Calculated properties

Compound, Symmetry, System, Functional, Remark, Computed band-gap energy [eV], experiment
Ni1 Ti4 Zn1, "P4/mmm, no. 123", "(110) surface plane, 8.4 Å film", r2SCAN meta-GGA, -, 0.00, -
Ag3 Zr4, "I4/mmm, no. 139", "(100) surface plane, 6.7 Å film", DFT (PBEsol), -, 0.00, -
Hf2Ti4In3, C2/m, "(100) surface, 6.9 Å film", r²SCAN+D3(BJ), -, 0.00, -
Ag5Cu, P-3m1, "(10-10) surface, 12.3 Å film", HSE06 hybrid DFT, -, 0.00, -
C1 Ge2, "I4_1/amd, no. 141", "(110) surface plane, 7.4 Å film", HSE06 hybrid DFT, -, 0.00, -
Ir3 Ru1, "P4/mmm, no. 123", -, PBEsol+DMFT, -, 0.00, -
In2 La2 Pd1, "C2/m, no. 12", "(110) surface plane, 11.2 Å film", HSE06 hybrid DFT, -, 0.00, -
Mn3 Ni1 Ta2, "R-3m, no. 166", -, HSE06 hybrid DFT, -, 0.00, -
H1 I2 K1, "I4/mcm, no. 140", -, GW (G0W0@PBE), -, 5.54, -
Ag1 Y5, "P4/mmm, no. 123", "(110) surface plane, 10.0 Å film", r²SCAN+rVV10, -, 0.00, -
Rb1 S1 Tl1, "C2/m, no. 12", "(110) surface plane, 16.8 Å film", HSE06 hybrid DFT, -, 1.96, -
ordered CsFe2Sb1.5P0.5, "Amm2, no. 38", -, PBEsol+DMFT, -, 0.00, -
Ba1 Bi1 Cd1 F1, "P4/nmm, no. 129", "(100) surface plane, 4.6 Å film", HISS+SOC, -, 0.75, -
Ba2LaO3, -, "(001) film, about 12 Å thick (on the ordered crystal's own axes), with Ca for the outermost Ba", DFT-LDA, -, 0.00, -
Ba1 Bi2 O6, "P-31m, no. 162", -, N12-SX, -, 2.98, optical gap = 1.93 eV (diffuse reflectance)
Pd1 Rb2 S1 Se1, "Cmc2_1, no. 36", "(100) surface plane, 3.7 Å film", HSE06 hybrid DFT, -, 1.49, -
Co1 Ir2 Sc3, "P-3m1, no. 164", "(10-10) surface plane, 11.6 Å film", HISS, -, 0.00, -
ordered Cd0.75Hg0.25Se0.25Te0.75, "Cm, no. 8", "(010) surface plane, 4.5 Å film", HISS, -, 2.75, -
Ta1 Ti3, "Imm2, no. 44", -, DFT (PBEsol), -, 0.00, "Ta1 Ti3 (phase not stated): band gap = 0 eV (a metal, no gap)"
ordered Ga0.2Al0.8P0.4Sb0.6, "Cm, no. 8", "(010) surface plane, 6.2 Å film", DFT (PBEsol), doubtful: the gap is so narrow that the bands may be crossed or inverted, 0.07, -
Pd2 Sn1 Ti1, -, "film with its surfaces parallel to the (100) planes, about 8 Å thick ({110} on the underlying tetragonal axes)", HISS, -, 0.00, -
Bi3 Hf4 Ni4 Sb1, "Fmm2, no. 42", -, HSE06+D3(BJ), -, 0.00, -
Co2WSiGe, Cmcm, -, DFT-LDA, -, 0.00, -
ScAlGe, I4/mmm, -, HSE06 hybrid DFT, -, 0.00, -